Simulation summary

Q: What does DFT-LDA give for the (100) surface of V5Sn (Cmmm) (6.5 Å thick)?
A: The density of states within about 0.2 eV of the Fermi level is 1.334 states/eV per atom.

Q: What does GGA-PBEsol give for the (010) surface of MgRuGa2 (P21/c) (3.7 Å thick)?
A: The density of states within about 0.2 eV of the Fermi level is 0.620 states/eV per atom.

Task: estimate the r²SCAN result for the (11-20) surface of CoAu2CuSn4 (P3m1) (8.2 Å film).
Answer: density of states within about 0.2 eV of the Fermi level 0.603 states/eV per atom

Q: What does BLYP give for LaNiAs2 (P4/nmm)?
A: The density of states within about 0.2 eV of the Fermi level is 0.764 states/eV per atom.

Q: What does GGA-PBEsol give for the (110) surface of Au4Al3 (I4/mmm) (9.8 Å thick)?
A: The density of states within about 0.2 eV of the Fermi level is 0.320 states/eV per atom.

Task: estimate the r2SCAN+SOC result for the (001) surface of WP4 (C2/c) (8.1 Å film).
Answer: density of states within about 0.2 eV of the Fermi level 0.401 states/eV per atom

Task: estimate the r²SCAN result for the (010) surface of La5RuSn2 (Pbam) (18.7 Å thick).
Answer: density of states within about 0.2 eV of the Fermi level 0.896 states/eV per atom

Task: estimate the r2SCAN+rVV10 result for the (100) surface of SrPtGe3 (I4mm) (9.0 Å thick) (remark: doubtful).
Answer: density of states within about 0.2 eV of the Fermi level 0.350 states/eV per atom

Q: What does r2SCAN+SOC give for Ta2W3Mo4 (P-3m1) (remark: doubtful)?
A: The density of states within about 0.2 eV of the Fermi level is 0.336 states/eV per atom.

Q: What does AM05 give for the (10-10) surface of La3Pt2In3 (P-62m) (6.7 Å thick) (remark: doubtful)?
A: The density of states within about 0.2 eV of the Fermi level is 0.754 states/eV per atom.

Q: What does GGA-PBEsol give for a film with its surfaces parallel to the (110) planes of Y2NiIn (~7 Å thick, indexed on the ordered crystal's axes)?
A: The density of states within about 0.2 eV of the Fermi level is 0.857 states/eV per atom.

Task: estimate the HSE result for the (100) surface of Y2AuSi2 (P4/mbm) (13.6 Å film).
Answer: density of states within about 0.2 eV of the Fermi level 0.342 states/eV per atom